compound; space group; case; functional; remark; result
InGaZnO4; P2/m; Tc on Ga's site, Ga and Zn ordered in rows, charge +1, spin 3/2, about Cs symmetry, nucleus: O with 1 Ga at 1.87 Å, 1 Tc at 1.96 Å and 1 Zn at 2.05 Å, 1.96 Å from the atom with the most spin, mean of 2 alike; HSE06; -; "a_iso(¹⁷O) -16.7 MHz; anisotropic part b of the ¹⁷O hyperfine interaction (A∥ = a_iso + 2b) 4.08 MHz; ¹⁷O C_Q 5.05 MHz; electric field gradient asymmetry parameter 0.02; Voronoi spin population of the atom 0.132 electrons; s contribution to the site's PAW-sphere spin magnetisation 0.006 electrons"
clean Ru(0001); -; band of the symmetric Ru-O stretch of O bonded to two Ru (one mode per cell) at the reacting site after the step RuO4 → RuO3* + O*, 1.0 nm² surface cell; rev-vdW-DF2; "such values missed their lab check in r2SCAN+rVV10; the product may have lower forms"; harmonic wavenumber 606 cm^-1
COOH on CH2CHCHCH2-precovered Mo(110) (1.8 CH2CHCHCH2/nm²); -; supercell area of 1.12 nm²; r2SCAN+rVV10//rev-vdW-DF2; "the same calculation in rev-vdW-DF2 missed its lab check on clean surfaces; the layer has a lower arrangement that the search missed"; "E_form (ref. H2O(g), CH4(g), H2(g)) 0.57 eV; ΔΔE_ads vs. clean surface (positive = weaker binding) -0.03 eV"
initially bare Si(111), with adatoms and rest atoms (2×2), then modified (added H: 1.3 per nm²); -; recoil ejection of SiH from the surface, recoil group: whole SiH, direction: outward normal, Si-Si bonds to surface: 3, depth of group's Si below highest atom: 1.49 Å, cell: 1.54 nm², temperature: 0 K; r²SCAN; Bader's method divides the host's own bonds unreliably; "q(Si) of the kicked atom (Bader partitioning, before recoil) 0.82 e; mean Bader charge on the bonded Si neighbors before the kick 0.04 e"